Simulation summary

the orthorhombic Ag₅Al(010) surface (space group #65) (12.1 Å film) was studied in DFT-PBEsol (remark: doubtful), where its near-Fermi-level density of states (DOS, window half-width ≈ 0.2 eV) equals 0.275 states/eV per atom.
The (001) surface of CaNi4Sn6 (space group I-42m) (14.0 Å film) was studied in DFT (r2SCAN), where its near-Fermi-level density of states (DOS, window half-width ≈ 0.2 eV) equals 0.439 states/eV per atom.
Within DFT (r2SCAN), a thin film exposing the (001) face of Mg₂Pd₂Ga₃ (about 12 Å thick (on the ordered crystal's own axes), with Al for the outermost Ga) is found to have a near-Fermi-level density of states (DOS, window half-width ≈ 0.2 eV) of 0.323 states/eV per atom.
the monoclinic Zr₃W₃N₄(100) surface (space group #5) (7.8 Å film) was studied in r2SCAN+SOC, where its near-Fermi-level density of states (DOS, window half-width ≈ 0.2 eV) equals 0.407 states/eV per atom.
Within DFT (r2SCAN), the orthorhombic Zr₃PtN(110) surface (space group #63) (9.6 Å film) is found to have a near-Fermi-level density of states (DOS, window half-width ≈ 0.2 eV) of 0.660 states/eV per atom.
the tetragonal Rh₃BSn(100) surface (space group #140) (5.7 Å film) was studied in DFT-PBEsol (remark: doubtful), where its near-Fermi-level density of states (DOS, window half-width ≈ 0.2 eV) equals 0.398 states/eV per atom.
The (110) surface of MgSc3Fe2 (space group P4/mmm) (11.0 Å film) was studied in DFT (LDA) (remark: doubtful: the result may owe much to the strain of another method's geometry), where its near-Fermi-level density of states (DOS, window half-width ≈ 0.2 eV) equals 1.164 states/eV per atom and its spin polarization ratio near the Fermi energy equals -20.83 %.
A thin film exposing the (110) face of Ca₂PdAu (about 10 Å thick, with Sc for the outermost Ca) was studied in DFT (r2SCAN), where its near-Fermi-level density of states (DOS, window half-width ≈ 0.2 eV) equals 0.780 states/eV per atom.